compound, space group, system, method, remark, result
orthorhombic strontium yttrate, Cmcm, "Na_{Sr} defect, 1 in every 4 substituted", MACE-MPA-0 (machine-learned potential), -, substitutional energy 3.01 eV
monoclinic Sn2Zn2CaSr, C2/m, -, PBEsol, -, a-axis length 7.946 Å; cell length b 4.611 Å; density 5.460 g/cm^3; average nearest-neighbor distance 2.872 Å; average distance between Sr and its 14 nearest neighbours 3.591 Å
HgZn2Cd2STe4, C2, -, PET-OMat-S+D3(BJ) (machine-learned potential), -, alloy formation enthalpy from the I-4 parent compounds HgZn4STe4 and HgCd4STe4 1.402 meV per atom
monoclinic KH3Cu2S2O10, C2/m, "Li_{Cu} defect, 1 in every 4 substituted", r2SCAN+D3(BJ), -, net spin magnetization integrated over the cell 4 Bohr magnetons; maximum local spin moment 0.969 Bohr magnetons
hexagonal Rh2Mg, P6_3/mmc, "(10-10) slab, film 8.8 angstroms in thickness", PBEsol, -, work function φ 4.21 eV
monoclinic TaZr2Se4STe, Cm, -, rev-vdW-DF2, doubtful: it includes the strain energy of another functional's geometry, alloy formation enthalpy from the Cm parent compounds Zr2TaSe5Te and Zr2TaS5Te 1.532 meV per atom
HfZr2S3Se3, R3, "sheet, 2 layers", HISS+SOC, -, calculated E_gap 1.59 eV
orthorhombic Al2AsSb, Pmc2_1, "(010) slab, film 7.2 angstroms in thickness", HSE06, -, calculated min. direct gap 1.300 eV